## ZrSnS4 [Pmc21, no. 26], freestanding sheet, 1 layer
DFT (LDA) results
ionization potential (IP): 6.70 eV

## LaO2 [C2/m, no. 12], (010)-oriented surface, 10.2 Å film
MVS results
ionization potential (IP): 3.66 eV

## PdSe6I2 [P-1], sheet, 2 layers
EV93 results
ionization potential (IP): 5.27 eV

## LaNiBi [F-43m], (110) surface, 9.4 Å film
DFT-PBEsol results
ionization potential (IP): 3.40 eV

## Sr2CaBN3 [P4/mmm, no. 123], (110)-oriented surface, 10.4 Å film
rev-vdW-DF2 results
ionization potential (IP): 2.84 eV

## Cs3H2F [Immm, no. 71], (001)-oriented surface, 13.0 Å film
HISS+SOC results
ionization potential (IP): 3.88 eV

## half-Heusler CaAuBi, (110)-oriented surface, 4.8 Å film
HSE12s results
ionization potential (IP): 3.27 eV

## RhAl3S6 [R-3, no. 148], (11-20)-oriented surface, 9.0 Å film
DFT-PBEsol results
ionization potential (IP): 6.25 eV

## AcZnAsO [P4/nmm], (101) surface, 7.6 Å film
hybrid DFT (HSE06) results
ionization potential (IP): 4.55 eV

## K3BAs2 [C2/c, no. 15], (110)-oriented surface, 12.6 Å film
HLE16 results
ionization potential (IP): 3.44 eV

## CdHgS2 [Pna21, no. 33], (100)-oriented surface, 3.6 Å film
TASK results
ionization potential (IP): 5.63 eV

## SrYAuSe3 [P21/m, no. 11], (010)-oriented surface, 10.2 Å film
GAM results
ionization potential (IP): 5.23 eV

## AlSiO3 [P-31m], (10-10) surface, 8.2 Å film
DFT-PBEsol results
ionization potential (IP): 5.92 eV

## CsCrSe2 [R-3m], (11-20) surface, 7.7 Å film
DFT-PBEsol results
ionization potential (IP): 2.93 eV

## Cd2Zn3STe4 [R3m, no. 160], (11-20)-oriented surface, 4.3 Å film
DFT (r2SCAN) results
ionization potential (IP): 5.81 eV

## MgGaAs [C2, no. 5], (100)-oriented surface, 7.4 Å film
DFT-PBEsol results
ionization potential (IP): 4.55 eV

## BaVRuO6 [P312], (11-20) surface, 5.1 Å film
HSE12 results
remark: not the ground state
ionization potential (IP): 7.29 eV

## MgC2, slab cut parallel to the (110) plane, about 14 Å thick, with Si for the outermost C
WC results
ionization potential (IP): 5.38 eV

## BaZnO2 [Pna21, no. 33], (010)-oriented surface, 3.7 Å film
r2SCAN+D3(BJ) results
ionization potential (IP): 3.67 eV

## HfO2 [Pbcn, no. 60], (100)-oriented surface, 9.8 Å film
TASK results
ionization potential (IP): 7.66 eV

## Zn5S3Se2 [Imm2, no. 44], (100)-oriented surface, 3.9 Å film
hybrid DFT (HSE06) results
ionization potential (IP): 6.64 eV

## CuTa2O6 [P-1, no. 2], (001)-oriented surface, 5.9 Å film
r2SCAN+SOC results
remark: not the ground state
ionization potential (IP): 5.62 eV

## NiS6F2 [C2/m, no. 12], freestanding sheet, 1 layer
hybrid DFT (HSE06) results
remark: not the ground state
ionization potential (IP): 6.34 eV

## ε-InSe, freestanding sheet, 1 layer
rev-vdW-DF2 results
ionization potential (IP): 6.18 eV